DFT results

[GGA-PBEsol] Al2SnO4 [Ama2], neutral Al vacancy, 42 atoms per supercell: net spin moment of the cell = 1 μB, largest spin moment on one atom = 0.160 μB
[GGA-PBEsol] Zn2Be2MgS5 [R3m], substitutional Ga impurity at the Zn site (site 2 of 2), 1 out of 6 (remark: doubtful: the moment doesn't fit the electron count, so bands are partly filled on this k-mesh): net spin moment of the cell = 0.875 μB, largest spin moment on one atom = 0.200 μB
[r²SCAN] thortveitite-type scandium digermanate, substitutional Nb impurity at the Ge site, 1 out of 6: net spin moment of the cell = 1 μB, largest spin moment on one atom = 0.420 μB
[r2SCAN+D4] Zn2Mg2Se3Te [Cm], neutral Mg vacancy (site 1 of 2), 32 atoms per supercell (remark: doubtful: the moment doesn't fit the electron count, so bands are partly filled on this k-mesh): net spin moment of the cell = 1.493 μB, largest spin moment on one atom = 0.421 μB
[GGA-PBEsol] stannite-type SnCdCu2Te4, substitutional Mn impurity at the Cu site, 25% Mn substitution (remark: doubtful: the moment doesn't fit the electron count, so bands are partly filled on this k-mesh): net spin moment of the cell = 4.24 μB, largest spin moment on one atom = 3.967 μB
[TASK] Al3Ga5P8 [Pm], substitutional Sn impurity at the P site (site 1 of 8), 1 out of 16 (remark: doubtful: the moment doesn't fit the electron count, so bands are partly filled on this k-mesh): net spin moment of the cell = 0.578 μB, largest spin moment on one atom = 0.181 μB
[r2SCAN+D4] K2Na2ThO4 [C2/m], Ca substituting for K, 1 in 6: net spin moment of the cell = 0.997 μB, largest spin moment on one atom = 0.023 μB
[PBEsol+SOC] m-lanthanum orthovanadate, substitutional Sn impurity at the vanadium site, 1 out of 4: net spin moment of the cell = 0.995 μB, largest spin moment on one atom = 0.531 μB, largest orbital moment on one atom, in size = 0.001 μB
[WC] Sc3In2GaN6 [Amm2], neutral Sc vacancy (site 3 of 3), 24-atom cell (remark: doubtful: the moment doesn't fit the electron count, so bands are partly filled on this k-mesh): net spin moment of the cell = 1.595 μB, largest spin moment on one atom = 0.339 μB
[r2SCAN+D4] CdZn7S6Se2 [Cm], Sb substituting for S (site 1 of 6), 1 in 12 (remark: doubtful: the moment doesn't fit the electron count, so bands are partly filled on this k-mesh): net spin moment of the cell = 0.778 μB, largest spin moment on one atom = 0.207 μB
[GGA-PBEsol] CdCsCl2Br [P4/mmm], substitutional Se impurity at the Cl site, 1 out of 12: net spin moment of the cell = 1 μB, largest spin moment on one atom = 0.568 μB
[TM] wadsleyite (dimagnesium silicate) [Imma], substitutional Pt impurity at the Si site, 1 out of 8: net spin moment of the cell = 2 μB, largest spin moment on one atom = 1.002 μB
[GGA-PBEsol] Zn2SiO4 [P-3m1], N substituting for O (4-fold site), 12.5% N: net spin moment of the cell = 1 μB, largest spin moment on one atom = 0.359 μB
[GGA-PBEsol] CuHgF5 [P-1], neutral Hg-on-Cu antisite, 28-atom cell (remark: doubtful: the moment doesn't fit the electron count, so bands are partly filled on this k-mesh): net spin moment of the cell = 1.821 μB, largest spin moment on one atom = 0.848 μB
[LDA] delafossite silver aluminum oxide [R-3m], substitutional Rh impurity at the Ag site, 1 out of 7 (remark: doubtful): net spin moment of the cell = 0.175 μB, largest spin moment on one atom = 0.145 μB
[r²SCAN] ZnCd4SSe4 [R3m], neutral Cd vacancy (site 4 of 4), 30 atoms per supercell (remark: doubtful: the moment doesn't fit the electron count, so bands are partly filled on this k-mesh): net spin moment of the cell = 1.045 μB, largest spin moment on one atom = 0.435 μB
[GGA-PBEsol] AlWO4 [C2/m], substitutional Pb impurity at the Al site, 1 out of 6: net spin moment of the cell = 1 μB
[GGA-PBEsol] BGe5N8 [Cc], intermediate pair (remark: doubtful: the moment doesn't fit the electron count, so bands are partly filled on this k-mesh): net spin moment of the cell = 0.500 μB, largest spin moment on one atom = 0.138 μB
[r²SCAN] CaTi2O4-type magnesium aluminum oxide, substitutional C impurity at the O site (next to 3 Al), 1 out of 24: net spin moment of the cell = 2 μB, largest spin moment on one atom = 1.067 μB
[SCAN+rVV10] B20 RuGe [P213], substitutional Mn impurity at the Ru site, 1 out of 16 (remark: doubtful: the moment doesn't fit the electron count, so bands are partly filled on this k-mesh): net spin moment of the cell = 4.671 μB, largest spin moment on one atom = 3.760 μB
[GGA-PBEsol] Zr3GeO8 [I-42m], substitutional Ag impurity at the Ge site, 1 out of 4: net spin moment of the cell = 1 μB, largest spin moment on one atom = 0.402 μB
[DD-PBE0] CdP2 [Pna21], Li substituting for Cd, 1 in 8 (remark: doubtful): net spin moment of the cell = 0.000 μB, largest spin moment on one atom = 0.000 μB
[GGA-PBEsol] cubic strontium titanium oxide, substitutional Gd impurity at the Ti site, 1 out of 8: net spin moment of the cell = 6 μB, largest spin moment on one atom = 6.334 μB
[HSE06+D3(BJ)] Ga4In4SSe7 [Cm], neutral In vacancy (site 2 of 4), 48 atoms per supercell (remark: doubtful): net spin moment of the cell = 0.500 μB, largest spin moment on one atom = 0.137 μB